Computed values

With r²SCAN+rVV10 with HSE06 band edges, we obtain for Re_Mo in WMoS₄ in P6̄m2 a charge-state transition level (+1/0) referenced to the VBM of 0.91 eV and a charge-state transition level (+1/0) under the CBM of 0.46 eV.
With HSE, we obtain for a SrCuSF(101) slab in P4/nmm (S-terminated, with CuF beneath, from the bulk band edges) an ionization potential (IP) of 4.94 eV.